First-principles data

With hybrid DFT (HSE06), we obtain for interstitial H near the interface of nitrided SiO2 on 4H-SiC(11-20) (depth of 3.8 Å in amorphous SiO2 from interface 2, 1 N neighbor(s) in charge state +1, 1 Si neighbor(s) in charge state -1) (remark: one site in one model; its depth differs with its charge; this method missed its lab check) an ε(+1/-1) − E_VBM, 4H-SiC of 2.47 eV, a +1/-1 transition level below the CBM of 4H-SiC of 0.66 eV, a +1/-1 trap level above the valence band edge of amorphous SiO2 of 5.05 eV and a (+1/-1) charge transition level below the CBM of amorphous SiO2 of 2.42 eV.